Compound & Case & Theory & Remark & Result \\
\hline
bare W(110) & reaction HfCp(NMe2)3 → C11H22HfN3* + H* (by C-H scission; HfCp(NMe2)3 = (cyclopentadienyl)tris(dimethylamido)hafnium) at a full inhibitor layer of isopropanol (bound by iPrOH → C3H7O* + ½ H2; 4.0 per nm²), less one molecule per cell,, 1.48 nm² cell & rev-vdW-DF2//r2SCAN+rVV10 & not checked against measurements; a structure isn't fully relaxed & final-state energy with products adsorbed, relative to reactants at infinite separation -0.02 eV \\
amorphous indium gallium zinc oxide with an atomic ratio of In:Ga:Zn = 3:1:2 & O atom (bonded to 3 In; to 3 In and 1 Ga without the defect; 2.76 Å from the defect) at interstitial H (charge +1; as a hydroxyl; nearest metals In at 2.6 Å, In at 2.6 Å, In at 2.7 Å, Ga at 2.8 Å and Ga at 2.9 Å) & DFT-r2SCAN & not checked against measurements; a learned potential made the glass; without the cell's charged background, about 0.2 eV higher per unit of positive charge; with the core hole its sign may differ & initial-state O 1s binding energy relative to the average for oxygen in the defect-free film -0.11 eV; initial-state contribution to the O 1s binding energy shift, referenced to the same atom with no defect present -0.10 eV \\
amorphous Si2N2O with one added Co atom & net charge 0, mean of the cells & DFT-r2SCAN & not checked against measurements; a learned potential made the glass; charge or spin leaves the guest in some cells; an electronic state is unsure; the guest binds to a flaw of the glass in some cells & diffusion barrier for 10 Å of travel starting at the global-minimum site 2.46 eV \\
gas-phase reaction Al(Me-amd)(C2H5)2 → AlH(Me-amd)(C2H5) + C2H4 & Me-amd: N,N'-dimethylacetamidinate & r2SCAN-D4//PBE0-D3(BJ) & the same calculation in ωB97M-V missed its lab check on main-group barriers & single-step activation enthalpy at 298 K 185.6 kJ/mol \\
Si-terminated fluorite NiSi2(111) under a thin melt-quenched TaN layer & layer of 44 atoms per nm², mean of 2 samples, cut with its top layer 0.78 Å above the next (Ni) layer, 151 Å² surface cell & DFT-r2SCAN & a learned potential made the layer & mean Ni–N bond distance across the interface between added atoms and substrate 1.92 Å; mean Ni–Ta bond distance across the interface between added atoms and substrate 2.95 Å; mean Si–N bond distance across the interface between added atoms and substrate 1.82 Å; mean Si–Ta bond distance across the interface between added atoms and substrate 2.75 Å \\
H3PO4-induced Hf–O bond scission in Hf(OH)3-OSi(OH)3 (a cluster representing hafnium silicate) in water & 3 additional explicit water molecules, 1 M etchant, pathway in which the metal first binds the incoming group & r2SCAN-D4/SMD//B3LYP-D4 & this method missed its lab check; in ωB97M-V/SMD it lies below a neighboring minimum, so is no barrier from that side; includes the metal's uptake of water; the metal may hold too few waters; forms with a further bridge, which can be much lower, were left out & G(TS2) − G(separated reactants) for H transfer at 25 °C -74.9 kJ/mol \\
SiH2F2* → SiH2F* + F* on Mo(111) & - & rev-vdW-DF2 & it probably has a faster way to split & transition-state F–Si bond length for the bond being broken 2.07 Å; abs(ν_imag) at the TS, rigid slab 187 cm^-1; transition-state net Bader charge of the adsorbate -0.96 e; zero-point energy correction to the forward activation energy -0.02 eV \\
CH3CHCHC* → CH3CCHC* + H* on Co/Si-terminated CoSi(100) & - & RPBE//rev-vdW-DF2 & not checked against measurements & energy of reaction with all species adsorbed separately 0.25 eV \\
densified glassy SiO2 & one He atom, bottleneck of one cell, ring = 6 Si + 6 O, d(bottleneck center–nearest atom) = 1.85 Å in the unperturbed host, guest–host d_min = 2.13 Å for He···O & PBE0-D3(BJ) on r2SCAN+rVV10 geometries & not checked against measurements; the glass is a bond-switching model & permeation energy barrier ΔE_perm (top of the easiest pathway through the glass, with the free gas as zero) 0.67 eV; percolation barrier for diffusion through the glass, measured from the deepest site 0.65 eV \\
unsupported 3-cation-layer (001) slab cleaved from ferroelectric o-Hf0.5Zr0.5O2 (Pca21) & P ∥ c, alternating Hf/Zr planes, unpassivated & one-shot HSE06 on r2SCAN+rVV10 orbitals and geometries & not checked against measurements; it may have no barrier to the lower form; only metastable; the k-mesh can miss a band edge & ionisation energy of the positively polarised face 5.61 eV; E_vac − E_VBM at the negative polar surface 7.99 eV; depth of the conduction band minimum below the vacuum level of the positive polar face 2.05 eV; electron affinity of the negative polar surface 4.43 eV; calculated VBM–CBM gap (counting any surface states) 3.56 eV \\
InF3(01-12) & reaction In* + F* + SiH4(g) → InH* + SiH3F(g) at a top In atom (originally bonded to 6 F), surface area of 1.17 nm² per cell & rev-vdW-DF2//r2SCAN+rVV10 & not checked against measurements; a state may be metastable & ligand-uptake reaction energy 0.02 eV \\
methyl-terminated OSG (SiCOH) with Me/Si ≈ 0.67 (Si27C18O45H54 cell) & one He atom, at the bottleneck in one periodic cell, closest contact 2.03 Å between He of the gas and H of the glass, opening centred 1.88 Å from the nearest atom of the undisturbed structure & rev-vdW-DF2 on r2SCAN+rVV10 geometries & not checked against measurements; the glass is a bond-switching model & permeation energy barrier ΔE_perm (top of the easiest pathway through the glass, with the free gas as zero) 0.19 eV; percolation barrier for diffusion through the glass, measured from the deepest site 0.23 eV \\